Calculated properties

BaPd3Ga2(11-21) (P6/mmm) by DFT-r2SCAN => surface energy per unit area 1.01 J m-2